Simulation summary

1. SnSrS2 (No. 11), (010) surface plane, d_slab = 10.4 Å: optB86b-vdW electron affinity (EA) 3.38 eV
2. beta-barium hexafluorozirconate, (110) surface plane, d_slab = 6.3 Å: r²SCAN electron affinity (EA) 1.48 eV
3. SrS3 (Aea2), (100) surface, 10.1 Å film: optB88-vdW electron affinity (EA) 3.84 eV
4. GaAuSe2 (No. 33), (010) surface plane, d_slab = 4.3 Å: LDA electron affinity (EA) 4.26 eV